Crystal; Symmetry; Case; Functional; Remark; Result
Ag5CsTe3; P42/mnm; I substitutional on Te, Wyckoff 4f, x = 0.4, y = 0.4, z = 0, most favourable chemical potentials for this defect; r2SCAN+rVV10 with HSE06 band edges; -; E_form (E_F at midgap) 0.76 eV
Cu2HgSiSe4; Pmn21; F on Se's site, site 4b at 0.23 0.16 0.36; HSE; -; "(+/0) level relative to the valence band maximum 1.05 eV; (+/0) level's depth below the conduction band minimum 0.00 eV"
La2SrO4; Fd-3m; Cl substitutional on O, under the most favorable growth conditions for the defect; r2SCAN with HSE06 band edges; further charges may be stable; "formation energy in the +1 charge state with the Fermi level at the valence band maximum -3.43 eV; formation energy in the -1 charge state with the Fermi level at the valence band maximum 6.75 eV"
HfO2 (hafnium oxide); Pca21; La substitutional on Hf complexed with a Ta substitutional on Hf; PBE0; "some electrons of La_Hf–Ta_Hf(-5) may be the host's own; La_Hf–Ta_Hf(-5) may not be converged; some electrons of La_Hf–Ta_Hf(-6) may be the host's own; La_Hf–Ta_Hf(-6) may not be converged"; (5-/6-) level relative to the valence band maximum 6.20 eV
(100)-oriented Rh3Ti surface; Pm-3m; terminated by TiRh over 2 Rh; r²SCAN; -; electron work function 4.78 eV
CuAu-type In0.5Ga0.5As; -; Si substitutional on In complexed with an interstitial H atom, chemically ordered alloy; HSE; shallow levels aren't counted; "highest stable charge state q_max 2 e; lowest stable q 0 e"
ordered Sn0.5Ge0.5O2; Cmmm; Al substitutional on Ge, under the most favorable growth conditions for the defect; r2SCAN with HSE06 band edges; further charges may be stable; E_form (E_F at midgap) 0.94 eV
(110)-oriented ordered Mg0.25Cd0.75Te surface; I-42m; terminated by Cd2Te2 over MgCdTe2 and, on the other side, terminated by MgCdTe2 over Cd2Te2; r2SCAN+rVV10; -; "mean specific surface energy 0.40 J/m2; average tensile surface stress (τ_11 + τ_22)/2 0.2 N/m"